Task: estimate the DFT (r2SCAN) result for AlCu4Si (space group C2/m, no. 12).
Answer: density 7.11 g/cm³, energy above competing phases 66 meV/atom, cohesive energy 4.06 eV/atom and states at Fermi level 0.30 per eV per atom

Task: estimate the DFT (r2SCAN) result for Hf3TcAl2 (space group P-3m1).
Answer: density 10.56 g/cm³, cohesive energy 5.83 eV/atom and states at Fermi level 0.695 per eV per atom